Within r2SCAN+U+rVV10 shifted to the HSE06 gap, Cl5 Fr2 Mn1 in I4mm, No. 107 is found to have a computed onset energy in excess of the band gap E_g of 0.30 eV, a direct optical absorption onset E_onset at 10 μm⁻¹ of 2.35 eV, an α_dir(589 nm) of 0.00 per μm and an ideal solar cell efficiency for a 0.5 μm thick absorber with direct absorption only of 12.2 %.

Within HSE06, Mn3TiO8 in P63mc is found to have a computed band-gap energy of 3.3 eV.

Within r²SCAN, HfTiNi2 in P21/m is found to have a stiffness matrix element C44 of 85.0 GPa, a stiffness matrix element C55 of 25.0 GPa, a stiffness matrix element C66 of 89.8 GPa, a stiffness matrix element C15 of 17.0 GPa, a stiffness matrix element C25 of 5.4 GPa and a stiffness matrix element C35 of -21.6 GPa.

Within r²SCAN, Zn2Sn3O8 in P63mc is found to have an electron effective mass in the ab plane of 0.24 m0 and an electron mass parallel to the c-axis of 0.28 m0.

Within r²SCAN, Ag2 Co1 Y8 in Cm, No. 8 is found to have an E_f of -0.1 eV atom⁻¹.

Sr2InIrO6 in P21/c was studied in r²SCAN, where its effective electron mass at 12° to the c direction equals 3.9 m0, its electron m* (∥ b) equals 4.2 m0 and its CB effective mass m_e* at 12° from the a* direction equals 6.3 m0.

Within r²SCAN, Ge5 In1 La12 in Immm, No. 71 is found to have an indium 5p occupation number per atom of 2.4, a centre of gravity of the occupied In 5p states with respect to the Fermi energy of -1.02 eV, a germanium 4s occupation number per atom of 1.3, a centre of gravity of the occupied Ge 4s states with respect to the Fermi energy of -8.14 eV, a germanium 4p occupation number per atom of 2.8 and a centre of gravity of the occupied Ge 4p states with respect to the Fermi energy of -2.11 eV.

Within r²SCAN, Cu3 Sr2 Zn5 in P-4m2, No. 115 is found to have a hyperbolic bandwidth of 0.00 eV and a ⟨ε_2^inter⟩ (800–2500 nm) of 47.

Co1 Ir6 Zn1 in C2/m, No. 12 was studied in r²SCAN, where its maximum sphere-projected spin moment equals 1.99 Bohr magnetons.

Within r²SCAN, K2 Mo3 O10 in C2/c, No. 15 is found to have a computed band-gap energy of 3.7 eV.

Within r2SCAN+rVV10, Mn1 Rb1 S3 Th1 in Cmcm, No. 63 is found to have a Mn-site μ_spin magnitude (incl. SOC) of 3.68 Bohr magnetons and a total spin moment M_spin with spin–orbit coupling (SOC) of 4.00 μB per formula unit.

Pb1 Se8 Tl3 U3 in R-3m, No. 166 was studied in r2SCAN+rVV10, where its computed band gap in the presence of spin-orbit coupling equals 0.00 eV.

Ga6 Ni3 Y2 in P-62m, No. 189 was studied in r²SCAN, where its unscreened Drude plasma frequency ħω_p equals 3.53 eV, its smallest eigenvalue of the unscreened plasma frequency tensor equals 2.95 eV, its energy of the lowest-lying plasmon equals 14.28 eV, its localised surface plasmon Q factor (−ε_1/ε_2) for 633 nm light equals 0.42, its solar-weighted absorptance of an optically thick sample equals 37 % and its daylight transmission at 10 nm thickness equals 39 %.

C2H3KS3 in P21/c was studied in r2SCAN+rVV10, where its effective mass of electrons equals 3.40 m0.

Within r²SCAN, Ge1 O6 Sn1 Ti1 in P-31c, No. 163 is found to have a mean Ti Bader volume of 6.7 Å³, a mean Sn Bader volume of 10.1 Å³, a mean Ge Bader volume of 5.9 Å³ and a mean O Bader volume of 11.9 Å³.

Within r²SCAN, Cs3 Na1 Sn2 Zn2 in Pm, No. 6 is found to have a main component V_zz of the EFG tensor at Na of 1.12 ×10²¹ V/m², a quadrupole asymmetry parameter for sodium of 0.08, an absolute value of eQV_zz/h at the sodium nucleus of 2.81 MHz, a highest Na NQR frequency of 1.40 MHz, a main component V_zz of the EFG tensor at Zn of -12.7 ×10²¹ V/m² and a quadrupole asymmetry parameter for zinc of 0.21.

As1 Bi1 Mn2 O6 in Pnma, No. 62 was studied in r2SCAN+U, where its maximum sphere-projected spin moment equals 4.17 Bohr magnetons, its avg. spin splitting (VBM − 1 eV to VBM) equals 0.002 eV, its average spin splitting in the lowest 1 eV of unoccupied states equals 0.012 eV and its relative energy of the lowest-lying non-altermagnetic spin structure (lowest altermagnet taken as zero) equals 1.0 meV per magnetic atom.

Within r²SCAN, As1 Mg1 Na1 O4 in Pnma, No. 62 is found to have a shortest As–O bond length of 1.67 angstrom, a shortest Mg–O bond length of 2.04 angstrom and a shortest Na–O bond length of 2.28 angstrom.

As measured, Br1 Sb1 Se1 (Pnma) has a density of 5.57 g/cm³ (298 K, X-ray). Within r2SCAN+rVV10, Br1 Sb1 Se1 in Pnma, No. 62 is found to have an E_hull of 0.0 meV/atom, a crystal binding energy relative to isolated atoms of 2.82 eV atom⁻¹, a density ρ of 5.37 g/cm³ and a SOC-corrected formation energy of -0.484 eV atom⁻¹.

Ca3 Ge4 Pt4 in Immm, No. 71 was studied in r²SCAN, where its density of states at the Fermi level equals 0.42 per eV per atom.

Au4 Ba2 Ga1 Sn3 in P-4m2, No. 115 was studied in r²SCAN, where its R at λ = 450 nm equals 49 %, its R at λ = 550 nm equals 55 %, its R at λ = 633 nm equals 57 % and its R at λ = 650 nm equals 57 %.

Within r2SCAN+U, Mo6 O24 Zn7 in P-1, No. 2 is found to have a magnetic moment of 0.0 μB per atom.

Ba1 Br2 N2 in P-3m1, No. 164 was studied in r2SCAN+rVV10 shifted to the HSE06 gap, where its direct optical absorption onset E_onset at 1 μm⁻¹ equals 5.46 eV, its computed onset energy in excess of the band gap E_g equals 0.01 eV, its direct optical absorption onset E_onset at 10 μm⁻¹ equals 5.62 eV, its α_dir(589 nm) equals 0.00 per μm and its ideal solar cell efficiency for a 0.5 μm thick absorber with direct absorption only equals 0.0 %.

Within r²SCAN, Cs4P2Se6·4H2O in Pnnm is found to have an E_f of -1.0 eV atom⁻¹.